DFT results

Q: What does r2SCAN+rVV10 give for orthorhombic Zr2As5 in Cmcm?
A: The states at the Fermi level per eV per atom of its element (Zr 4d) is 0.40, the states at the Fermi level per eV per atom of its element (As 4s) is 0.036 and the states at the Fermi level per eV per atom of its element (As 4p) is 0.29.

Task: estimate the r2SCAN result for tetragonal Ca2Pd5Cu2Ag in P4/mbm.
Answer: interband ε2 (0.5 eV) 28, interband ε2 (0.75 eV) 20, interband ε2 (1 eV) 30, interband ε2 (1.25 eV) 33, interband ε2 (1.5 eV) 24 and interband ε2 (2 eV) 21